formula	symmetry	system	theory	result
LiAgAl2S4	I-4	-	optB88-vdW	volume 20.7 Å^3/atom
TiV$_3$O$_8$ (titanium vanadium oxide)	Immm	-	DFT-PBEsol	volume 9.8 Å^3/atom
Fe-Au compound FeAu$_4$	-	thin film exposing the (101) face, film thickness ~8 Å, {551}-oriented with respect to the parent cubic axes, Ag in place of the outermost Au	DFT-PBEsol	density of states N(E) averaged over approximately E$_F$ ± 0.2 eV 0.646 states/eV per atom; spin polarization near E$_F$ -43.21 %; largest on-site spin moment 3.009 μB
Cd$_2$Zn$_3$S$_4$Se(100) slab	Imm2	7.9-Å-thick slab	DFT-PBEsol	ionization energy 5.86 eV